Simulation summary

CuAgCs2O2 [C2/m, No. 12] | DFT (PBE) | electron band mass: 1.06 m₀